crystal; symmetry; functional; remark; result
C₁₂H₁₄N₆O; Cc; r²SCAN+rVV10; -; elastic constant (C46) -1.4 GPa
Sr2Fe(CO3)F5; P21/c; r²SCAN+U shifted to the HSE06 gap; -; "refractive index at 589 nm (along b) 1.53; refractive index at 589 nm (at 37° from c) 1.60; refractive index at 589 nm (at 53° from a) 1.64"
Th5PSe4; I4/mmm; r²SCAN+rVV10; -; "plasma frequency 5.01 eV; rms Fermi velocity 6.14 ×10⁵ m/s; resistivity times mean free path 12.7 ×10⁻¹⁶ Ω m²; lowest plasma frequency 4.85 eV; highest plasma frequency 5.09 eV; resistivity times mean free path along best axis 12.1 ×10⁻¹⁶ Ω m²"
hP16-tungsten triboride; P6₃/mmc; DFT (r2SCAN); -; "electrons per atom (filled shells, W 5d) 4.7; band centre from the Fermi level (filled shells, W 5d) -4.62 eV; electrons per atom (filled shells, B 2p) 2.5; band centre from the Fermi level (filled shells, B 2p) -5.55 eV"
intermetallic MnFeCoAl; F-43m; DFT (r2SCAN); -; "states at the Fermi level per eV per atom of its element (Mn 3d) 0.51; states at the Fermi level per eV per atom of its element (Fe 3d) 1.33; states at the Fermi level per eV per atom of its element (Co 3d) 0.21; states at the Fermi level per eV per atom of its element (Al 3p) 0.17"
scandium gallium boride Sc₃GaB₄; Pmmm; DFT (r2SCAN); -; "plasma frequency 4.02 eV; rms Fermi velocity 5.25 ×10⁵ m/s; resistivity times mean free path 17.1 ×10⁻¹⁶ Ω m²; lowest plasma frequency 3.36 eV; highest plasma frequency 4.93 eV; resistivity times mean free path along best axis 11.2 ×10⁻¹⁶ Ω m²"
Cs3TlAu6S5; P31m; r²SCAN+rVV10; -; "electron mass (in the ab plane) 0.91 m_e; electron mass (along c) 0.88 m_e"
silver uranium bromide Ag₂UBr₆; R-3; r²SCAN+U; -; "other spins edge below the valence band top 0.28 eV; other spins edge above the conduction band bottom 1.03 eV"
CuPS₄; C2/c; r²SCAN+rVV10; -; formation energy -0.20 eV/atom
Sr₈CaCu₄Re₃O₂₄; Pm-3m; hybrid DFT (HSE06); -; calculated band gap 2.11 eV
CuAs₂O₆; C2/m; r²SCAN+U; -; "mean Bader charge (Cu) 1.39 e; mean Bader charge (As) 2.89 e; mean Bader charge (O) -1.19 e"
cubic rubidium hexafluorotitanate; Fm-3m; DFT (r2SCAN); -; distance to the next valence band 0.00 eV
intermetallic VNi₉In₂; P4/mmm; DFT (r2SCAN); metallic, and in good metals electrons carry most of the heat; "bulk over shear modulus 2.24; longitudinal sound speed 5.74 km/s; transverse sound speed 3.03 km/s; mean sound speed 3.39 km/s; Debye temperature 441 K; minimum lattice thermal conductivity 1.3 W/(m K)"
Ba₂Pd₆SbP; R-3m; DFT (r2SCAN); -; bulk modulus 89 GPa
intermetallic Ca₃MgAg₂; P4/mmm; DFT (r2SCAN); -; "interband ε2 (3 eV) 3.8; interband ε2 (5 eV) 2.5"
lithium chromium oxide Li₄CrO₄; Cmcm; r²SCAN+U; -; "hole mass (along c) 2.3 m_e; hole mass (along a) 3.8 m_e; hole mass (along b) 13 m_e"